Simulation summary

## HgCs4P2 [R-3m], (11-20) face, 9.2 Å thick layer
r2SCAN results
VBM depth below vacuum: 2.4 eV

## anti-CdI2-type dititanium monoxide, Al-on-Ti substitution (Al_Ti), on 1 of 18 sublattice sites
PBEsol+DMFT results
largest screened d-shell local moment in the paramagnetic phase: 0.108 Bohr magnetons
largest instantaneous d-shell moment m_inst: 1.584 Bohr magnetons

## SnPt2SrAs [P21/m], (010) face, 8.9 Å thick layer
PBEsol results
surface formation energy: 0.8 J/m²

## Hf2Ti2VSe10, sheet
HSE06 results
remark: doubtful: the cell isn't fully relaxed
electronic DOS in a window of about ±0.4 eV centered on the Fermi energy: 0.161 states/eV per atom
spin polarization ratio near the Fermi energy: 31.12 %
largest on-site spin moment: 1.771 Bohr magnetons